Calculated properties

When monoclinic ZrO2 of space group P21/c doped with V at a 6.25% cation-site fraction and N at a 3.12% anion-site fraction (stress-free, Zr30V2O62N2 SQS supercell, one configuration) is calculated with r2SCAN+rVV10, the β is 99.2 degrees and the volume per cation is 34.84 Å³.
When monoclinic (P21/c) HfO2 with Al on 3.12% of the cation sites and P on 3.12% of the cation sites (stress-free, one quasi-random Hf30AlPO64 cell) is calculated with r2SCAN+rVV10, the β is 98.7 degrees and the volume per cation is 34.23 Å³.
We ran r2SCAN+rVV10 on (Y, Mo) co-doped monoclinic HfO2 (P21/c) with 6.25% Y and 3.12% Mo on the cation sites (stress-free, Hf29Y2MoO64 SQS supercell, one configuration) and found that its β is 99.2 degrees and its volume per cation is 34.49 Å³.